First-principles data

C$_4$F$_4$S$_3$ (P-1) | rVV10 (remark: doubtful) | effective mass of electrons 2.41 m_0